Within hybrid DFT (HSE06), a pair made of a boron substitutional on silicon and a boron substitutional on silicon (B_{Si}–B_{Si}) in 4H-silicon carbide (minimum-energy configuration at every charge state) (remark: the pair may not be bound; not checked against measurements) is found to have a transition level above the valence band top at a hydrostatic volume change of -1.5% (-1/-2) of 1.096 eV, a transition level above the valence band top at a hydrostatic volume change of +1.5% (-1/-2) of 1.176 eV, a transition level above the valence band top at -2% biaxial strain in the (001) plane (-1/-2) of 0.949 eV, a transition level above the valence band top at +2% biaxial strain in the (001) plane (-1/-2) of 1.206 eV, a transition level above the valence band top at -1% strain under uniaxial stress along [100] in the most favourable orientation (-1/-2) of 1.074 eV and a transition level above the valence band top at +1% strain under uniaxial stress along [100] in the most favourable orientation (-1/-2) of 1.156 eV.
Within hybrid DFT (HSE06), a substitutional sulfur atom (S_{Si}) in diamond cubic silicon (minimum-energy configuration at every charge state) is found to have a transition level above the valence band top at a hydrostatic volume change of -1.5% (+1/0) of 0.879 eV, a transition level above the valence band top at a hydrostatic volume change of +1.5% (+1/0) of 0.900 eV, a transition level above the valence band top at -2% biaxial strain in the (001) plane (+1/0) of 0.747 eV, a transition level above the valence band top at +2% biaxial strain in the (001) plane (+1/0) of 0.707 eV, a transition level above the valence band top at -1% strain under uniaxial stress along [110] (+1/0) of 0.806 eV and a transition level above the valence band top at +1% strain under uniaxial stress along [110] (+1/0) of 0.847 eV.
A pair made of a magnesium substitutional on hafnium and a vacant oxygen site (Mg_{Hf}–Va_{O}) in monoclinic hafnia (minimum-energy configuration at every charge state) was studied in hybrid DFT (HSE06) (remark: the supercell may bias an open shell's anisotropy; a doubtful electronic state; its two charges lie on unlike sites or axes; not checked against measurements), where its transition level above the valence band top at a hydrostatic volume change of -1.5% (-1/-2) equals 5.010 eV, its transition level above the valence band top at a hydrostatic volume change of +1.5% (-1/-2) equals 4.966 eV, its transition level above the valence band top at -2% biaxial strain in the (001) plane (-1/-2) equals 5.109 eV, its transition level above the valence band top at +2% biaxial strain in the (001) plane (-1/-2) equals 4.882 eV, its transition level above the valence band top at -1% strain under uniaxial stress along [100] (-1/-2) equals 5.026 eV and its transition level above the valence band top at +1% strain under uniaxial stress along [100] (-1/-2) equals 4.948 eV.
Within hybrid DFT (HSE06), a pair made of a carbon substitutional on silicon and interstitial hydrogen (C_{Si}–H_{i}) in β-silicon nitride (minimum-energy configuration at every charge state) (remark: not checked against measurements) is found to have a transition level above the valence band top at a hydrostatic volume change of -1.5% (-1/-3) of 4.664 eV, a transition level above the valence band top at a hydrostatic volume change of +1.5% (-1/-3) of 4.457 eV, a transition level above the valence band top at -2% biaxial strain in the (001) plane (-1/-3) of 4.604 eV, a transition level above the valence band top at +2% biaxial strain in the (001) plane (-1/-3) of 4.425 eV, a transition level above the valence band top at -1% strain under uniaxial stress along [100] in the most favourable orientation (-1/-3) of 4.518 eV and a transition level above the valence band top at +1% strain under uniaxial stress along [100] in the most favourable orientation (-1/-3) of 4.533 eV.
Within hybrid DFT (HSE06), a vacancy of O next to a vacancy of O in HfZrO4 in Pc (an ordered alloy, in its lowest form at each charge) (remark: its two charges lie on unlike sites or axes; not checked against measurements) is found to have a transition level above the valence band top at a hydrostatic volume change of -1.5% (0/-2) of 4.998 eV, a transition level above the valence band top at a hydrostatic volume change of +1.5% (0/-2) of 4.929 eV, a transition level above the valence band top at -2% biaxial strain in the (001) plane (0/-2) of 4.909 eV, a transition level above the valence band top at +2% biaxial strain in the (001) plane (0/-2) of 4.993 eV, a transition level above the valence band top at -1% strain under uniaxial stress along [100] (0/-2) of 4.915 eV and a transition level above the valence band top at +1% strain under uniaxial stress along [100] (0/-2) of 4.998 eV.
Cr on Al's site in wurtzite AlN in P63mc (in its lowest form at each charge) was studied in hybrid DFT (HSE06) (remark: not checked against measurements), where its transition level above the valence band top at a hydrostatic volume change of -1.5% (+1/0) equals 2.529 eV, its transition level above the valence band top at a hydrostatic volume change of +1.5% (+1/0) equals 2.445 eV, its transition level above the valence band top at -2% biaxial strain in the (001) plane (+1/0) equals 2.810 eV, its transition level above the valence band top at +2% biaxial strain in the (001) plane (+1/0) equals 2.148 eV, its transition level above the valence band top at -1% strain under uniaxial stress along [100] in the most favourable orientation (+1/0) equals 2.526 eV and its transition level above the valence band top at +1% strain under uniaxial stress along [100] in the most favourable orientation (+1/0) equals 2.397 eV.
Within hybrid DFT (HSE06), a pair made of a chlorine substitutional on oxygen and a vacant oxygen site (Cl_{O}–Va_{O}) in baddeleyite (zirconium dioxide) (minimum-energy configuration at every charge state) (remark: the supercell may bias an open shell's anisotropy; its two charges lie on unlike sites or axes; not checked against measurements) is found to have a transition level above the valence band top at a hydrostatic volume change of -1.5% (+3/+2) of 3.765 eV, a transition level above the valence band top at a hydrostatic volume change of +1.5% (+3/+2) of 3.969 eV, a transition level above the valence band top at +2% biaxial strain in the (001) plane (+3/+2) of 3.833 eV, a transition level above the valence band top at -1% strain under uniaxial stress along [100] (+3/+2) of 3.826 eV and a transition level above the valence band top at +1% strain under uniaxial stress along [100] (+3/+2) of 3.912 eV.
A pair made of a nitrogen substitutional on oxygen and a vacant indium site (N_{O}–Va_{In}) in IGZO in No. 10 (ordered cation arrangement, most stable geometry at each charge q) was studied in hybrid DFT (HSE06) (remark: depends on the cell's size; the supercell may bias an open shell's anisotropy; not checked against measurements), where its transition level above the valence band top at a hydrostatic volume change of -1.5% (+2/+1) equals 2.217 eV, its transition level above the valence band top at +2% biaxial strain in the (001) plane (+2/+1) equals 2.156 eV and its transition level above the valence band top at +1% strain under uniaxial stress along [100] (+2/+1) equals 2.325 eV.